{"compound": "MnAl₃", "space_group": "No. 221", "method": "r²SCAN", "remark": "doubtful", "lowest optical phonon at the zone centre (negative if imaginary) [cm⁻¹]": 211.9}